Computed values

vdW-DF3-opt2 run on ZnCoBa2N (No. 123) finished: density of states within about 0.4 eV of the Fermi level = 0.640 states/eV per atom